DFT results

tetragonal BaSrPb in P4/nmm, tetragonal by PBEsol => lowest optical phonon frequency at Γ (imaginary shown as negative) 33.19 cm^-1
orthorhombic TaNb₃Ni₈Cu₄ in Fmm2, orthorhombic, P = 5 GPa by r2SCAN => mean density of states in a window of roughly ±0.4 eV centred on E_F 0.568 states/eV per atom
monoclinic La₃Ru₂Zn₄ in C2/m, monoclinic by PBEsol (remark: without LO-TO splitting) => top zone-centre optical mode 207 cm^-1
orthorhombic Ti₂Au₃ in Cmcm, orthorhombic by r2SCAN => formation energy from the elements -0.48 eV atom⁻¹
Hf3SnSe7Te in P3m1, +1.6% biaxial strain in the (0001) plane by HSE06 (remark: doubtful: the average over energy may be far from the value at the Fermi level itself, and can even change the other way) => mean density of states in a window of roughly ±0.4 eV centred on E_F 0.074 states/eV per atom
cubic ZnCdAl₄O₈ in F-43m, cubic, P = 8 GPa by HSE06+BSE => refractive index at 589 nm including excitonic effects 1.866
cubic UCo₄In in F-43m, cubic by PET-OMat-S (machine-learned potential) => lowest optical phonon frequency at Γ (imaginary shown as negative) 52.41 cm^-1
tetragonal CuCd₂GaS₄ in I-42m, tetragonal, ε_[001] = -1%, uniaxial by GLLB-SC => theoretical minimum direct band gap 2.039 eV
hexagonal CsMnBr₃ in P6₃/mmc, hexagonal by PBEsol (remark: not the ground state) => total magnetic moment per atom 1.00 μ_B/atom
Ag2Au6GeSb in C2 by PBEsol => formation energy from the elements 0.01 eV atom⁻¹
Ba4PtAu in C2/m by r2SCAN => mean density of states in a window of roughly ±0.2 eV centred on E_F 0.701 states/eV per atom
tetragonal HfTi₃N₂ in P4mm, tetragonal, ε_[001] = +1.5%, uniaxial by r2SCAN => mean density of states in a window of roughly ±0.2 eV centred on E_F 0.453 states/eV per atom, energy difference ΔE with respect to the unstrained lattice 2.043 meV per atom, uniaxial stress σ (positive in tension) 3.236 GPa
cubic Mn₂RuIn in F-43m, cubic by LDA => mean density of states in a window of roughly ±0.2 eV centred on E_F 0.839 states/eV per atom, ⟨v_F⟩ 1.812 10⁵ m/s, spin polarization ratio near the Fermi energy 85.83 %, largest atomic spin magnetic moment 3.061 Bohr magnetons
tetragonal AgIn₄ in I4₁/a, tetragonal by PBEsol => density ρ 7.867 g/cm³, mean nearest-neighbour distance 2.858 angstrom, a 6.162 angstrom, mean distance between the silver site and the 8 closest atoms 2.859 angstrom
Au4Cu3 in I4/mmm by HISS (remark: doubtful: it relaxed to a cell whose proportions differ from the given one's by over 8%) => theoretical E_g 0.00 eV
pyrite-type PbO₂ in Pa-3, cubic by PBEsol => formation energy from the elements -0.83 eV atom⁻¹ [experiment: PbO2 (tetragonal, P42/mnm): formation enthalpy -277.4 kJ/mol (298 K)]
tetragonal Ti₂Ru₂CoCuAl₂ in P-4m2, tetragonal by r2SCAN (remark: without LO-TO splitting) => top zone-centre optical mode 378 cm^-1
orthorhombic CBrN in Imm2, orthorhombic by HSE06+D3 => cell volume per atom 25.7 Å³ per atom
Li2MgI4 in Cmmm by PET-MAD-S 1.6+D3(BJ) (machine-learned potential) => lowest optical phonon frequency at Γ (imaginary shown as negative) 57.88 cm^-1
orthorhombic HgMg₄S₃Se₂ in Imm2, orthorhombic by HSE06 => theoretical minimum direct band gap 2.810 eV
NaCl-type YSb by LDA => Poisson's ratio from the Hill-averaged bulk and shear moduli 0.263, polycrystalline longitudinal elastic wave velocity v_l 4.504 km s⁻¹, v_t (polycrystal) 2.555 km s⁻¹, Debye temperature from elastic wave velocities 279.1 K
monoclinic Pt₃Ni₄Sn in C2/m, monoclinic by r2SCAN+rVV10 (remark: doubtful: it includes the strain energy of another functional's geometry) => formation energy from the elements -0.15 eV atom⁻¹
tetragonal AuAlGeSe₄ in I-4, tetragonal, lattice parameters set to AuAlSiSe₄ values by PBEsol => bulk elastic modulus 47 GPa
cubic AgInSn in F-43m, cubic, lattice parameters set to CuInSn values by LAK => mean density of states in a window of roughly ±0.2 eV centred on E_F 0.316 states/eV per atom, ⟨v_F⟩ 12.22 10⁵ m/s
monoclinic In₃Ga₂As₅ in C2, monoclinic by HSE06 => theoretical E_g 0.69 eV
monoclinic Ti₅Mo₃C₂N₂ in C2, monoclinic, +4.5% shear deformation between [100] and [010] by r2SCAN => mean nearest-neighbour distance 2.062 angstrom, min. N–1NN distance 2.030 angstrom, longest N–X distance (X = first-shell neighbor) 2.177 angstrom
pyrite-type SiP2 in Pa-3 by HSE06 => theoretical E_g 0.00 eV [experiment: SiP2 (phase not stated): band gap 2.0 eV]
Ti3Ru2Tl3 in P-62m by optPBE-vdW => mean density of states in a window of roughly ±0.2 eV centred on E_F 0.797 states/eV per atom
PtAgCuAl in Pmmm by PBEsol => cell volume per atom 14.2 Å³ per atom
trigonal BaGe₄O₉ in P321, trigonal, under biaxial strain of +1.6% in the (11-20) plane, other dimensions fixed by PBEsol (remark: without LO-TO splitting) => top zone-centre optical mode 859 cm^-1
cubic Ca₆Al₂O in Fm-3m, cubic by r2SCAN+D3(BJ)-ATM => formation energy from the elements -0.82 eV atom⁻¹
trigonal Zr₃TiAs₄ in P3m1, trigonal by HSE06 => formation energy from the elements -1.27 eV atom⁻¹